Task: estimate the rev-vdW-DF2 result for Ta2S5 (P2/m, No. 10) (at 3 gigapascals).
Answer: electronic density of states near the Fermi level (within about 0.2 eV) 0.532 states/eV per atom

Q: What does MACE-MPA-0 (machine-learned potential) give for PbMgO2 (P4/nmm) (remark: doubtful: it relaxed to a cell whose proportions differ from the given one's by over 8%; without LO-TO splitting)?
A: The highest phonon wavenumber at q = 0 (without LO–TO splitting) is 489 1/cm.